Calculated properties

At the rev-vdW-DF2 level, NbCl5 adsorbed on a bare TiN(100) slab (coverage 0.86 × 10¹⁴ cm⁻², molecular state) shows a shortest bond from adsorbate Cl to surface Ti of 2.45 Å.

According to r2SCAN+rVV10, InCl3 adsorbed on bare anatase TiO2(101) (coverage 0.86 per nm², intact) has a shortest bond from adsorbate Cl to surface Ti of 2.68 Å, a shortest bond from adsorbate In to surface O of 2.09 Å and a maximum adsorption-induced In–Cl bond length change of 0.096 Å.

According to rev-vdW-DF2, SiH2Cl2 adsorbed on Ti5Si3(0001) exposing both Si and Ti atoms (remark: the program warned about an electronic state; some starts fell apart, so it may be short-lived) has a shortest Cl–Ti bond length between adsorbate and surface of 2.47 Å, a shortest Si–Ti bond length between adsorbate and surface of 2.52 Å, a shortest H–Ti bond length between adsorbate and surface of 1.86 Å, a maximum Cl-Si bond length within the adsorbate of 2.27 Å and an internal Si-H bond length of the adsorbate of 1.64 Å.

According to vdW-DF2, AlMe2Cl adsorbate on pristine TiC(100) (coverage 0.82 × 10¹⁴ cm⁻², molecular state) has a shortest bond from adsorbate Cl to surface Ti of 2.67 Å.

According to r2SCAN+rVV10, AlMe2Cl adsorbed on bare tetragonal SrTiO3(001), TiO2-ended (coverage 0.83 × 10¹⁴ cm⁻², molecular state) (remark: partly dissociated, with a bond stretched by over 18%; the real surface's reconstruction is left out; at best metastable, as a reacted form is lower in r2SCAN+rVV10) has a shortest bond from adsorbate Cl to surface Ti of 2.81 Å, a shortest bond from adsorbate C to surface Ti of 2.24 Å, a shortest bond from adsorbate Al to surface O of 1.88 Å, a maximum adsorption-induced Al–C bond length change of 0.360 Å and a maximum adsorption-induced Al–Cl bond length change of 0.211 Å.

At the r2SCAN+rVV10 level, WCl6 on clean C54-TiSi2(001) (coverage 0.64 × 10¹⁴ cm⁻², molecular state) (remark: the thin slab distorts; the surface is metastable, as it has a lower form; at best metastable, as a reacted form is lower in r2SCAN+rVV10) shows a shortest bond from adsorbate Cl to surface Ti of 2.38 Å and a maximum adsorption-induced W–Cl bond length change of 0.351 Å.